periodic (110) heterostructure of alternating B1-phase SrO and BaO layers, 2 and 1 cation planes in turn, stress-free, space group Immm, pseudocubic axes a ≤ b, single domain at 0 K and fixed strain | LDA (remark: not checked against measurements) | out-of-plane dielectric constant between fields of ±1 MV/cm: 27.9 | polarization change ΔP⊥ under 1 MV/cm applied normal to the layers: 2.38 μC cm⁻² | out-of-plane ESD at 1 MV/cm: 1.20 J/cm³
complexation reaction [MnF3(H2O)3] + F⁻ ⇌ [MnF4(H2O)2]⁻ + H2O in aqueous solution | PBE0-D3(BJ)/SMD//B3LYP-D4 with no outer waters (remark: the same calculation in ωB97M-V/SMD missed its lab check; the method's mean absolute error on like measurements is 8.8 log units) | log10 K_assoc at T = 25 °C: 15.0
a-InGaZnO4 (low density, 5.24 g/cc), Ga atom (bonded to 4 O; 3.77 Å from the defect) at an O vacancy holding one H (charge -1; as H on metal; the missing O was bonded to 2 Ga and 2 Zn; nearest metals Ga at 1.8 Å, Zn at 2.5 Å, Ga at 2.9 Å, In at 3.3 Å and Zn at 3.5 Å) | r2SCAN (remark: such values missed their lab check; a learned potential made the glass; it may ionize in a larger cell; metals trap two of the electrons, and in HSE06 such forms are almost never as stable as charge +1; includes a lasting rearrangement of the glass) | C_Q(⁷¹Ga): -12.0 MHz | EFG asymmetry parameter η: 0.46
amorphous Si3N4, surface groups: 4.3 NH2/nm² + 4.3 NH/nm², reaction N-H* + MoCl5 → N-MoCl4* + HCl at a full inhibitor layer of 2,2,6,6-tetramethyl-3,5-heptanedione (enol) (bound by Hthd + NH2* → C11H19O2* + NH3; 1.7 per nm²), simulation cell cross-section 1.16 nm² | HSE06-D3(BJ)//r²SCAN+rVV10 (remark: not checked against measurements; its edge-sharing tetrahedra may be unusually reactive; one patch of a glass that a learned potential made; the by-product is still bonded; the slab has a lower form) | energy of reaction for forming the intermediate from isolated reactants (by-product not yet released): 0.79 eV
Ir/Ru(10-10) (single adatom) | transition-state theory on RPBE with PBEsol's prefactor (remark: the same calculation in r2SCAN+rVV10 missed its lab check on barriers; the slab's magnetism may be an artefact) | surface-diffusion hop rate per path, second-lowest-barrier direction, 25 °C: 2.9e-07 s⁻¹ | surface-diffusion hop rate per path, second-lowest-barrier direction, 100 °C: 0.0017 s⁻¹ | surface-diffusion hop rate per path, second-lowest-barrier direction, 250 °C: 33 s⁻¹ | surface-diffusion hop rate per path, second-lowest-barrier direction, 400 °C: 7900 s⁻¹
4H-SiC in P63mc, B on Si's site next to a vacancy of Si, on the hexagonal site of Si and the hexagonal site of Si, net spin 3 μB at charge -2 and 2 μB at charge -3, in a metastable form at charge -3 | DD-r²SCAN (remark: the spin is unsure; the pair isn't bound at some charges; such values missed their lab check) | PL band width W(0 K) for hole capture by the -3 state: 0.39 eV
amorphous In-Ga-Zn oxide (In:Ga:Zn = 1:3:2), Zn atom (neighbours O at 1.88, 1.95, 2.03 and 2.05 Å; nearest metal Zn at 2.79 Å; 4.51 Å from the defect) at an O vacancy (charge +1; the missing O was bonded to 3 Ga; nearest metals Ga at 1.7 Å, Ga at 1.7 Å, Zn at 3.1 Å, Ga at 3.3 Å and Zn at 3.3 Å) | r2SCAN (remark: a learned potential made the glass; this form is never the stable one in HSE06) | s-orbital spin population in the atom's PAW sphere: 0.002 electrons | p-orbital spin population in the atom's PAW sphere: 0.003 electrons | d-orbital spin population in the atom's PAW sphere: 0.003 electrons
InNi2Lu2 in Cmmm, #65, DFT-r2SCAN optimised structure, c0 < a0 < b0 | HSE06 + Boltzmann transport with a constant mean free path (remark: the same calculation in r2SCAN missed its lab check; a component's sign depends on the scattering that is assumed; so anisotropic that a polycrystal's value can lie far from the mean) | normal Hall coefficient at 295 K (low field along a, negative for n-type conduction): -3.41 ×10⁻¹⁰ m³/C | ordinary RH (B ∥ b, B → 0, 295 K): -0.199 ×10⁻¹⁰ m³/C | ordinary weak-field Hall coefficient at 295 K with the field along the c axis (negative for electron-like carriers): -0.351 ×10⁻¹⁰ m³/C | low-field ordinary Hall constant at 295 K, averaged over field directions (positive if hole-like): -1.32 ×10⁻¹⁰ m³/C
gas-phase reaction SiH3(NSi2H6) → SiH2 + disilazane, NSi2H6: disilylamido | ωB97M-V//PBE0-D3(BJ) (remark: not checked against measurements) | ΔH‡_298K for a single step: 296.6 kJ mol⁻¹ | one-step Gibbs energy of the transition state relative to the reactants at 298 K and 1 bar: 296 kJ mol⁻¹ | one-step Gibbs energy of the transition state relative to the reactants at 500 K and 1 bar: 294 kJ mol⁻¹ | one-step Gibbs energy of the transition state relative to the reactants at 700 K and 1 bar: 293 kJ mol⁻¹
β-gallium oxide, Mn(i), at the global minimum of its migration energy profile | HSE06 (remark: a rival form or path lies close; the supercell may bias an open shell's anisotropy; not checked against measurements) | P_min (q = +2, EF at VBM), lowest principal value of the elastic dipole tensor Pij (P > 0 for expansion): 12.1 eV | elastic dipole tensor, middle principal component, q = +2, EF at VBM, positive if the defect expands the lattice: 19.7 eV | highest elastic dipole principal value for the defect with charge +2, Fermi level at the top of the valence band (expansion positive): 27.7 eV
bare W(110) substrate, ordered monolayer of the alcohol C12H26O (R-OH → RO* + ½ H2, R = dodecyl), 4.04 molecules/nm², 2 per cell | rev-vdW-DF2 (remark: this kind of calculation missed its lab check; such tilts were far too large) | mean θ_tilt (tail axis to surface normal): 45 degrees
the aqueous equilibrium [Cu(H2O)6]²⁺ + CH4N2S ⇌ [Cu(CH4N2S)(H2O)5]²⁺ + H2O, ligand, in any protonation state: thiourea | LC-ωPBE-D3(BJ)/SMD//B3LYP-D4 with no outer waters (remark: the same calculation in ωB97M-V/SMD missed its lab check; the method's mean absolute error on like measurements is 8.8 log units; a structure keeps a stray imaginary mode) | log10 K_assoc at T = 25 °C: 5.0
wurtzite ZnO in P63mc, Cu on Zn's site next to a vacancy of O, charge +2, spin 1/2, about Cs symmetry, nucleus: Zn with 4 O at 1.96 to 2.02 Å, 3.09 Å from the atom with the most spin, mean of 2 alike | DD-PBE0 on HSE06 geometries (remark: the isotropic part lacks core polarization) | isotropic hyperfine coupling constant of ⁶⁷Zn: -1.94 MHz | axial component (A∥ − A_iso)/2 of the ⁶⁷Zn hyperfine tensor: -0.24 MHz
amorphous In-Zn-O with In:Zn = 1:5, Zn atom (with a share of the trapped electrons; neighbours O at 1.91, 1.98 and 2.00 Å; nearest metal Zn at 2.46 Å; 4.1 Å from the defect) at interstitial H (charge -1; as a hydroxyl; nearest metals Zn at 2.4 Å, Zn at 2.5 Å, Zn at 2.5 Å, Zn at 2.5 Å and Zn at 2.6 Å) | LAK on r²SCAN geometries (remark: such values missed their lab check; a learned potential made the glass; it may ionize in a larger cell; metals trap two of the electrons, and in HSE06 such forms are almost never as stable as charge +1; the sign means little, as η is near 1) | ⁶⁷Zn NQCC (C_Q): -14.6 MHz | EFG asymmetry parameter η: 0.92
otherwise H-terminated Si(110), band of the Si-H stretch of SiH bonded to three Si (2 modes per cell) at the reacting site before the step SiH2Cl2(g) → SiHCl2* + H* (at two bonded surface atoms (bare Si and bare Si)), supercell cross-section 1.3 nm² | r²SCAN+rVV10 | ν̃_harm of the band's lowest-wavenumber component: 2133 cm-1 | highest harmonic frequency in the band: 2145 cm-1
hydroxyl-covered (0001) face of alpha-Al2O3 bearing 15.3 bridged OH groups per square nanometre, F atom (bonded to Ga; accepting an H bond from O; one of 3 alike) of intact adsorbed GaF3, surface coverage 0.73 nm⁻² | HSE06 ΔSCF on r²SCAN+rVV10 geometries (remark: its lab check passed, but had no case like this) | F 1s BE (vs. E_vac of the adsorbate-free surface, one-point calibration to experiment): 689.58 eV